First-principles data

Within r²SCAN+rVV10, a (210)-oriented surface of cubic Bi5S8 (space group F-43m, cubic) (remark: perhaps lowered by a distortion) is found to have a surface energy of 0.31 J/m².

A (10-14)-oriented surface of rhombohedral Li2HfI6 (space group R-3, rhombohedral) was studied in r²SCAN+D4, where its surface energy equals 0.14 J/m².

A (10-11)-oriented surface of hexagonal Nb4SiC2 (space group P63/mmc, hexagonal) was studied in r2SCAN, where its surface energy equals 2.31 J/m².

Within r2SCAN, a (010)-oriented surface of orthorhombic NbGaSi (space group Cmcm, orthorhombic) is found to have a surface energy of 1.82 J/m².